First-principles data

NaO₂(001) surface [No. 205], 10.9 Å film by GGA-PBEsol => ionization energy 3.85 eV
HNa₂PZn(010) surface [No. 11], 9.9 Å film by HSE => ionization energy 4.47 eV
AlO₆ScY₂(010) surface [No. 14], 8.3 Å film by HSE => ionization energy 6.98 eV
CdGe₂O₆Sn(001) surface [No. 15], 7.9 Å film by DFT-LDA => ionization energy 5.61 eV
Si3CSn2 [Cm], (010) surface, 3.8 Å film by optB88-vdW => ionization energy 5.01 eV
CdPb₃SSe₃, two-dimensional (2D) nanosheet by HISS (remark: doubtful) => ionization energy 5.11 eV
InMnI3 [C2/m], (001) surface, 10.6 Å film by GGA-PBEsol (remark: not the ground state) => ionization energy 5.59 eV
ordered Ga₀.₅Al₀.₅As₀.₅Sb₀.₅(010) surface [No. 25], 18.8 Å film by r²SCAN => ionization energy 4.91 eV